Calculated properties

Within CHGNet 0.3.0 (machine-learned potential), BiSbS₃ (No. 5) (+1.2% isotropic strain within the (100) plane) (remark: doubtful: it relaxed to a cell whose proportions differ from the given one's by over 8%) is found to have an energy relative to the unstrained cell of 0.896 meV/atom and a mean in-plane stress, positive in tension of 0.199 GPa. A freestanding sheet of indium(II) selenide (+0.8% in-plane uniaxial strain perpendicular to the shortest lattice vector) was studied in DFT-PBE, where its energy relative to the unstrained cell equals 0.322 meV/atom and its uniaxial stress, positive in tension equals 0.358 N/m. Within PET-MAD-S 1.6 (machine-learned potential), ThCr2Si2-type Cu₂BaS₂ (-1% uniaxial strain parallel to [100]) is found to have an energy relative to the unstrained cell of 0.751 meV/atom and a uniaxial stress, positive in tension of -1.282 GPa. MgZnO2 (P4/mmm) (+1.5% biaxial strain in the (001) plane) was studied in rigid-ion Morse (force field), where its energy relative to the unstrained cell equals 4.056 meV/atom and its mean in-plane stress, positive in tension equals 4.478 GPa.